Simulation summary

According to PW91, a B1 C1 Mg1(11-20) slab (#187) (8.5 Å thick film) has a work function φ of 3.40 eV.
According to GGA-PBEsol, a (110)-cut slab of Be1 Os2 Si1 (film thickness ~8 Å, plane indexed on the ordered lattice, Ge replacing the outermost Be atoms) has a work function φ of 4.88 eV.
According to GGA-PBE, a face-centered cubic Pd(1 1 0) slab (7.0 Å thick film) has a work function φ of 4.77 eV. In the lab, it shows a work function of 5.2 eV (single crystal, (110) face, photoemission).
At the GGA-PBEsol level, the (110) surface of NiCuSe2S2 (P2/m) (8.7 Å film) shows a work function φ of 4.96 eV.
According to r2SCAN+rVV10, a 2D slab of S4 Sn1 V1 (#12) (2 layers thick) (remark: doubtful: the cells may differ in a second way, such as a distortion that only some of them made, so their differences needn't come from the stated change) has a work function φ of 6.32 eV.
At the r2SCAN+rVV10 level, a hcp Zr(11-20) slab (4.8 Å thick film) shows a work function φ of 3.28 eV. As measured, Zr (P63/mmc) has a work function of 4.05 eV (thermionic).
At the GGA-PBEsol level, an Al1 Si1 Y1(1 1 0) slab (#63) (11.1 Å thick film) shows a work function φ of 4.07 eV.
According to r²SCAN, an In2 Ni3 Sb2(0 1 0) slab (#8) (4.1 Å thick film) has a work function φ of 4.35 eV.
According to RPBE, a (10-10) film of InP (about 10 Å thick) has a work function φ of 5.32 eV.
At the GGA-PBEsol level, an As1 Ga1 Ni2(0 1 0) slab (#26) (11.4 Å thick film) shows a work function φ of 4.61 eV.
According to GGA-PBEsol, an Al1 Cu1(10-10) slab (#166) (6.4 Å thick film) has a work function φ of 4.36 eV.
According to RPBE, a (001)-cut slab of Au2 Sc1 (approximately 13 Å thick, with Ag on the outermost Au sites) has a work function φ of 4.21 eV.
According to GGA-PBE, a (0001)-cut slab of Sb (approximately 15 Å thick, with Bi on the outermost Sb sites) has a work function φ of 3.67 eV.
According to WC, a Hf1 N2 Ti1(10-10) slab (#164) (10.7 Å thick film) has a work function φ of 4.14 eV.
According to r²SCAN, a Pb atom occupying a Ga lattice site (Pb_{Ga}) in a sheet of Al1 Ga1 Te2 (doped with 12.5% lead) has a work function φ of 4.27 eV.
According to r2SCAN+rVV10, a 2D slab of rhombohedral graphite (C) (#166) (4 layers thick) (remark: doubtful) has a work function φ of 4.33 eV. Experimentally, C (graphene) has a work function of 4.5 eV (monolayer, neutral graphene).